## BCCoZr, (100) surface slab, about 10 Å thick (on the ordered crystal's own axes), with Pt for the outermost Co
GGA-PBEsol results
mean distance to the nearest neighbour: 1.821 Å
height between the outermost atoms: 8.923 Å
distance from a replaced site to the nearest atom of the rest of the film: 2.116 Å

## tetragonal CrN7Ti4Zr2 [I4/mmm]
HSE results
remark: not the ground state
largest spin moment on one atom: 2.724 μB

## tetragonal AgInTe2 [I-42d], Ta atom occupying an Ag lattice site (Ta_Ag), 25% Ta
HSE results
computed widest gap near the Fermi level: 0.387 eV
computed gap between filled and empty levels: 0.000 eV
expt.: undoped AgInTe2 (chalcopyrite, I-42d): band gap 0.95 eV

## monoclinic ordered Mg2Sn0.5Si0.5O4 [C2/m], neutral antisite Si on the Mg sublattice (Si_Mg) (4-fold site), 28-atom cell, from the pure elements
HSE results
defect formation energy: 4.5 eV

## tetragonal InNp2Rh2 [P4/mbm]
HISS results
computed band gap: 0.0 eV

## orthorhombic ordered Cs0.6Li0.4Br [Imm2], neutral Cs vacancy (V_Cs) (site 2 of 2), 30-atom cell
DD-PBE0 results
remark: doubtful: the k-mesh, or the interpolation on it, may be too coarse
computed widest gap near the Fermi level: 5.955 eV
computed gap between filled and empty levels: 0.000 eV
net spin moment of the cell: 1 μB

## orthorhombic O4PdPtRb2 [Amm2], (010) face, 4.9 Å film
SevenNet-l3i5 (machine-learned potential) results
surface energy: 0.1 J/m²

## Ag3ZnIn8, (111) film, about 11 Å thick, with Sn for the outermost In
GGA-PBEsol results
work function: 4.3 eV

## tetragonal ordered Hf0.8Zr0.2Co [P4/mmm]
GGA-PBEsol results
remark: doubtful
density of states within about 0.2 eV of the Fermi level: 1.019 states/eV per atom
spin polarisation near the Fermi level: -12.69 %

## triclinic Fe3H2Na3O22Se6 [P1], close pair
GGA-PBEsol results
computed widest gap near the Fermi level: 0.319 eV
computed gap between filled and empty levels: 0.049 eV

## orthorhombic AlGa2Hf2 [Fdd2], (100) face, 7.0 Å film
HSE results
computed band gap: 0.0 eV

## hexagonal Al3Ni2Y [P6/mmm], Ga atom occupying an Al lattice site (Ga_Al) (site 1 of 2), 1 in 18
HSE results
density of states within about 0.4 eV of the Fermi level: 0.349 states/eV per atom